compound; case; functional; remark; net growth per cycle (GPC) of Hf at 400 °C [atoms/nm²]; net growth per cycle (GPC) of Si at 400 °C [atoms/nm²]
thermal ALD of HfSi on Si-terminated HfSi(210) (axes b < c < a) from HfCp2Cl2, then SiHCl3, then H2; doses: 10 Pa for 2 s then 100 Pa for 10 s then 100 Pa for 10 s, with 5 s purges; a mean-field microkinetic model on r²SCAN+rVV10//rev-vdW-DF2 (worse than guessing on published processes); "this model missed its lab check; the model has no sink for the precursor's carbon, so any that stays limits growth; some by-products' volatility is assumed; no growth of HfSi; that may be false, as this functional puts deposition too far uphill"; 0.00; 0.00